K2BaMo2O8 (R-3m) was studied in r2SCAN+rVV10, where its total magnetic moment per atom equals 0.00 μB/atom.

Within r2SCAN, the (001) surface of Ba2AgO4 (I4/mmm) is found to have a WF of 3.47 eV.

AlGe2Si2As (Imm2) was studied in r2SCAN, where its compression modulus equals 80 GPa.

Ag3AuIn2Ga2Te8 (P-4) was studied in r2SCAN+rVV10, where its volume equals 31.6 Å3/atom.

The (021) face of Sc3ZnAl7Ge (P-1) was studied in r2SCAN, where its surface formation energy equals 1.25 J m-2.

Within r2SCAN+rVV10, ZnInAsTe (R3m) (temperature: 300) is found to have a phonon thermal conductivity κ_ph in the direction where it is highest, from the Boltzmann equation with r2SCAN at 300 K of 13.15 W/m·K, a κ_L (avg., isotopically pure, 300 K, r2SCAN-BTE) of 12.60 W/m·K, a four-phonon scattering rate of heat-carrying phonons normalized to their total rate at 300 K (Boltzmann equation, r2SCAN functional) of 16.0 %, a MFP below which phonons contribute 50% of κ_lat at 300 K (r²SCAN, BTE) of 197.7 nm, a lattice thermal conductivity along the a axis at 300 K from the Boltzmann transport equation with r2SCAN of 13.15 W/m·K and a component of the lattice thermal conductivity tensor along b at 300 K (DFT-r2SCAN, BTE) of 13.15 W/m·K.

Sr2AgO3 (Cmcm) was studied in r2SCAN+rVV10, where its total magnetic moment per atom equals 0.00 μB/atom.

SrHg3Ti4O12 (R3) was studied in r2SCAN with the gap of HSE06, with independent particles, where its imaginary part of the film's refractive index at 532 nm equals 0.00 and its index of refraction of the film at 532 nm equals 2.61.

Within r2SCAN+rVV10, the (10-1) face of β-BiI is found to have a surface formation energy of 0.15 J m-2.

LuNbO3 (Pnma) was studied in r2SCAN with independent particles and HSE06's gap, where its polarization-dependent absorption edge shift equals 0.05 eV, its electronic contribution to the relative permittivity at the independent-particle level equals 8.74, its maximum theoretical power conversion efficiency (PCE) of a solar absorber layer 500 nm thick equals 27.4 % and its α at λ = 589 nm equals 27.17 per μm.

Y3InN4 (I4/mmm) was studied in HSE06, where its hole Fermi surface complexity factor (HSE06) equals 6.4, its HSE06 hole effective mass along the lightest direction equals 0.33 m_e, its HSE06-calculated hole mass m_h along the highest-mass direction equals 18.17 m_e, its minimum same-k energy spacing between the topmost valence band and the next near the valence band maximum in HSE06 equals 0.00 eV, its assured hole Fermi surface complexity factor (HSE06) equals 4.7 and its assured HSE06 hole DOS effective mass equals 1.68 m_e.

In experiments on Ti2O3 (R-3c), the formation enthalpy is -367 kcal/mol (298 K). Within r2SCAN, Th2S3-type Ti2O3 is found to have a heat of formation of -3.16 eV atom⁻¹.

MgScAlTiO6 (R3) was studied in r2SCAN, where its compression modulus equals 195 GPa.

SbOCl (P21/c) was studied in r2SCAN+rVV10, where its volume equals 20.0 Å3/atom.

Ca2AgO3 (P-1) was studied in r2SCAN (remark: without LO-TO splitting), where its highest-frequency Γ mode without LO–TO splitting equals 491 1/cm.

The (110) face of SrCa3O4 (Pm-3m) was studied in r2SCAN, where its surface formation energy equals 1.07 J m-2.

Within HSE06, Li6Cd5SnSb4 (I-4) is found to have a calculated smallest valence-to-conduction band separation at the same k-point of 0.93 eV.

Within r2SCAN, Mg2VN2F (P63/mmc) is found to have a volume of 9.8 Å3/atom.

The (0001) face of Zr3B3N (R3m) was studied in r2SCAN, where its surface formation energy equals 1.77 J m-2.

Within the Boltzmann equation for a metal (on r2SCAN's electron-phonon coupling, with PBEsol's spin-orbit correction), ScZrGeTe (R3m) (spin-orbit: if heavy) is found to have an intrinsic (phonon-limited) resistivity ρ_e-ph at T = 300 K (r²SCAN plus SOC correction, if any) of 32.37 μΩ-cm, a phonon-limited resistivity at 300 K along the most conductive direction (r2SCAN, with any spin-orbit correction) of 24.97 μΩ-cm, a ρ_max/ρ_min over directions (r2SCAN, SOC-corrected where applicable) of 3.18, an electron mean free path λ at 300 K (r2SCAN, with any SOC correction) of 5.7 nm, a Drude relaxation time at 300 K (r2SCAN, with any spin-orbit correction) of 10.3 fs and a 300 K resistivity of 8-nm-wide square nanowires from r2SCAN, corrected for spin-orbit interaction where applicable of 39.8 μΩ-cm.

Within HSE06, of the electrons alone, at long wavelengths, BaWO3F2 (Pmmn) is found to have a double refraction of 0.260 and a refr. index of 1.774.

NH4LiSeO4 (Pna21) was studied in r2SCAN, where its conduction-band density of states effective mass equals 0.64 m_e, its hole density-of-states effective mass equals 8.54 m_e, its closest approach in energy of the next band to the lowest conduction band in the vicinity of the CBM equals 0.77 eV, its minimum directional electron effective mass equals 0.65 m_e, its electron effective mass in the heaviest direction equals 0.66 m_e and its absolute CBM offset between spin channels equals 0.00 eV.

Within r2SCAN, Ti3Ni11H2 (Cmmm) is found to have a total magnetic moment per atom of 0.00 μB/atom.

Within full matrix elements in PBEsol, on HSE06's bands, BS (P-3m1) (carriers: electrons) is found to have a mobility of electrons from a full-matrix-element calculation of 190 cm2/V·s.